First-principles data

Q: What does DFT (PBEsol) give for B migration by the interstitial mechanism in zinc-blende AlAs (space group F-43m) (path: the lowest for long-range travel, charge +1) (remark: not checked against measurements)?
A: The E_m is 0.13 eV.

Q: What does optB86b-vdW on r2SCAN geometries give for Na migration by the vacancy mechanism in Ti5Si3 (space group P63/mcm) (on Ti's site, paired with a vacancy of Ti) (remark: not checked against measurements; activation energies built on it missed their lab check)?
A: The diffusion barrier along [001] is 2.71 eV, the upper bound on the 3D migration barrier is 3.25 eV and the maximum saddle-point energy of the dopant-moving jumps, with the lowest dopant–vacancy pair as zero is 1.14 eV.

Q: What does hybrid DFT (HSE06) give for diffusion of the interstitial H along the Σ5 (310)[001] symmetric tilt grain boundary in diamond-cubic Si (charge +1) (remark: not checked against measurements; no finite-size charge correction)?
A: The migration energy barrier in the [001] direction is 0.82 eV, the migration energy barrier in the [1-30] direction is 0.79 eV and the lowest-direction migration energy relative to bulk is 0.29 eV.

Q: What does DFT (PBEsol) give for diffusion of the Si vacancy along the coincidence interface of B20 CoSi(001) with Ti(0001) (heterointerface cell of 6:15 surface cells at 0°, Ti lattice strained to fit by 3.4% and -0.5%) (remark: the same calculation in r2SCAN missed its lab check; an idealized interface; metastable, as the host can rebuild around the defect; not relaxed in its magnetic state; the interface was relaxed in a higher electronic state)?
A: The migration energy barrier in the [010] direction is 1.71 eV.

Q: What does DFT (PBEsol) give for interstitial calcium (Ca_i) diffusion in ZnGaInO4 (space group P2/m, No. 10) (with its cations ordered, path: the lowest for long-range travel along one line, charge +2) (remark: not checked against measurements)?
A: The E_m is 1.42 eV.

Q: What does hybrid DFT (HSE06) give for O migration by the interstitial mechanism in wurtzite AlN (space group P63mc) (path: the lowest for long-range travel, charge 0) (remark: not checked against measurements)?
A: The E_m is 2.07 eV, the migration volume ΔV_m = ∂E_m/∂P is 0.2 Å^3, the strain derivative of the migration barrier for biaxial strain in the (001) plane (tensile positive) is -138 meV/%, the smallest signed change in migration barrier per unit tensile strain over all orientations, uniaxial stress along [100] is -67 meV/% and the largest (most positive) strain coefficient of the migration energy among orientations, under uniaxial tension along [100] is -13 meV/%.

Q: What does RPBE on r2SCAN geometries give for interstitial gold (Au_i) diffusion in Mo2N (space group I41/amd, No. 141) (remark: not checked against measurements; the host's order may not be its lowest; the perfect host can distort, which makes this less sure; the ideal crystal is unstable in this method; a lower, rearranged form of the interstitial may be missing; the whole cell distorts, so it may depend on the cell's size)?
A: The activation energy for migration within the (001) plane is 1.90 eV, the activation energy for migration in three dimensions is 2.01 eV and the formation energy of the highest transition state for Au migration, referenced to bulk Au is 7.23 eV.

Task: estimate the DFT (r2SCAN) result for interstitial tin (Sn_i) diffusion in GaAs (path: the lowest for long-range travel, charge +2).
Answer: E_m 1.25 eV

Q: What does DFT (r2SCAN) give for interstitial copper (Cu_i) diffusion in TiC (space group Fm-3m, No. 225) (remark: not checked against measurements)?
A: The activation energy for migration in three dimensions is 1.75 eV, the formation energy of the highest transition state for Cu migration, referenced to bulk Cu is 7.47 eV, the energy of the true interstitial relative to the lowest-energy configuration, in which it occupies a host site is 0.06 eV and the interstitial migration energy E_m along a path that never takes a substitutional site is 1.69 eV.

Task: estimate the optB86b-vdW on r2SCAN geometries result for vacancy-mediated aluminum diffusion in Nb4N3 (space group I4/mmm, No. 139) (substituting for Nb, as a complex with a vacant Nb site) (remark: not checked against measurements; activation energies built on it missed their lab check).
Answer: activation energy for migration within the (001) plane 3.33 eV, upper bound on the 3D migration barrier 4.13 eV and maximum saddle-point energy of the dopant-moving jumps, with the lowest dopant–vacancy pair as zero 1.78 eV

Q: What does DFT (PBEsol) give for diffusion of the Ti vacancy along the (101) twin boundary in C54 TiSi2 (a < b < c) (remark: not checked against measurements)?
A: The migration energy barrier in the [010] direction is 4.42 eV, the migration energy barrier in the [-101] direction is 3.20 eV, the lowest-direction migration energy relative to bulk is -0.64 eV and the migration barrier in the easiest direction minus the bulk's, plus the segregation energy is -1.22 eV.

Q: What does DFT (r2SCAN) give for vacancy-mediated fluorine diffusion on the oxygen sublattice in monoclinic ZrO2 (space group P21/c, No. 14) (path: the lowest for long-range travel within one plane, charge +3) (remark: the pair may not be bound; not checked against measurements)?
A: The E_m is 1.27 eV.